DFT results

Within r2SCAN+U, CoMn(PO4)2(10-1) surface (#11) (2 O termination above O, from the bulk band edges) is found to have an E_vac − E_CBM of 6.99 eV.
HgGa4P4Se(11-20) surface (#160) (HgGa4P4Se termination above HgGa4P4Se, from the bulk band edges) was studied in r²SCAN, where its E_vac − E_CBM equals 3.96 eV.
Within HSE, Sc2V3O8(01-1) surface (#2) (O termination above O and ScV, from the bulk band edges) is found to have an E_vac − E_CBM of 3.81 eV.
Within HSE, Zn4P6N12Se(110) surface (#217) (half a plane of P termination above 2 N, from the bulk band edges) is found to have an E_vac − E_CBM of 2.01 eV.